Computed values

compound	symmetry	functional	theoretical band gap [eV]	measured
CsBa2(N3)5	Pnma	HSE06	5.19	-
monoclinic InNa₃S₃	#15	HSE06	3.36	-
monoclinic Co₃Li₂O₆	#9	HSE06	2.67	-
Ag2MnAsS4	I-4	HSE06	0.23	-
monoclinic CoCu₄Br₆F	#8	HSE06	0.00	-
SrLa3Mn4O12	Im-3m	HSE06	0.00	-
monoclinic V₂CaRb₂O₇	#14	HSE06	5.15	-
orthorhombic TiCoS₂	#62	HSE06	0.82	-
orthorhombic AlLi₃Sb₂	#72	HSE06	0.51	-
monoclinic Mn₂NaSb₃O₆	#12	HSE06	0.00	-
AmO2(IO3)2	P21/c	HSE06	2.96	-
Ba2NiRhIn4	Amm2	r2SCAN	0.00	-
SrCeBr6	C2/m	HSE06	2.40	-
NbTe2	P-6m2	HSE06	0.00	NbTe2 (C2/m): band gap 0 eV (a metal, no gap)
monoclinic URb₃Cs₂O₆	#12	HSE06	0.86	-
monoclinic In₂Mn₃F₈	#12	HSE06	3.72	-